Q: What does DFT-HSE06 give for monoclinic KIOF₄ (Cm)?
A: The calculated energy band gap is 6.8 eV.

Task: estimate the DFT-r2SCAN result for HgThF6 (P21/m).
Answer: atomic volume 13 A^3/atom